[vdW-DF2] Pd7GeSi6 (P4/mmm), on the lattice of Co7GeSi6: density of states within about 0.4 eV of the Fermi level = 0.245 states/eV per atom